DFT results

[ωB97M-V/SMD//B3LYP-D4 with 12 explicit outer waters plus a DLPNO-CCSD(T) correction found without them] ionization of the monoanion [Pt(OH)5(H2O)]⁻ to the dianion [Pt(OH)6]²⁻ and H⁺ in aqueous media (remark: the same calculation in ωB97M-V/SMD missed its lab check; the method's mean absolute error on like measurements is 1.9 log units): −log₁₀ Ka (T = 25 °C) = 7.6
[ωB97M-V/SMD//B3LYP-D4 with 12 explicit outer waters] formation of [RuO2(OH)(H2O)2]⁺(aq) from [RuO2(H2O)4]²⁺(aq) with release of H⁺ and H2O into solution (remark: this method missed its lab check; the method's mean absolute error on like measurements is 1.6 log units; a closed shell was kept, though an open one is lower): −log₁₀ Ka (T = 25 °C) = -4.9, standard Gibbs free energy of reaction at 25 °C = -28.2 kJ/mol
[DLPNO-CCSD(T)/CBS//B3LYP-D4 plus ωB97M-V/SMD solvation with no outer waters and a literature proton hydration energy] loss of H⁺ from the monoanion C2H3O2S⁻ to form the dianion C2H2O2S²⁻ in water, ligand, in any protonation state: thioglycolate (remark: the same calculation in ωB97M-V/SMD missed its lab check; the method's mean absolute error on like measurements is 3.2 log units): −log₁₀ Ka (T = 25 °C) = 20.4
[r²SCAN-D4/SMD//B3LYP-D4 with 12 explicit outer waters] aqueous protolytic equilibrium [Ru(C3H3O4)(H2O)4]²⁺ ⇄ [Ru(C3H2O4)(H2O)4]⁺ + H⁺, ligand, in any protonation state: malonate (remark: the same calculation in ωB97M-V/SMD missed its lab check; the method's mean absolute error on like measurements is 2.6 log units): −log₁₀ Ka (T = 25 °C) = -4.7